## zinc-blende SiGe (F-43m), interstitial Cu, an ordered alloy, charge 0, spin 1/2, about Td symmetry, nucleus: Ge with 4 Si at 2.40 to 2.43 Å and 1 Cu at 2.80 Å, 2.8 Å from the atom with the most spin, mean of 6 alike
r²SCAN on HSE06 geometries results
remark: probably depends on the cell's size; the isotropic part lacks core polarization
⁷³Ge Fermi contact hyperfine interaction: -12.2 MHz
⁷³Ge axial hyperfine parameter b (defined by A∥ = a + 2b): -0.11 MHz

## rutile GeO2 (P42/mnm), vacancy of Ge next to a vacancy of O, charge -1, spin 1/2, about Cs symmetry, nucleus: Ge with 6 O at 1.87 to 1.90 Å, 1.9 Å from the atom with the most spin
HSE06 results
remark: the isotropic part lacks core polarization
⁷³Ge Fermi contact hyperfine interaction: 11.6 MHz
⁷³Ge axial hyperfine parameter b (defined by A∥ = a + 2b): 0.28 MHz

## alpha-germanium, O(i)–V(Ge) center, at the measured lattice, charge -1, spin 1/2, about Cs symmetry, nucleus: Ge with 4 Ge at 2.45 to 2.48 Å, 6.5 Å from the atom with the most spin
DD-PBE0 on HSE06 geometries results
remark: probably depends on the cell's size; sensitive to the k-mesh; the isotropic part lacks core polarization
⁷³Ge Fermi contact hyperfine interaction: -13.0 MHz
⁷³Ge axial hyperfine parameter b (defined by A∥ = a + 2b): -0.48 MHz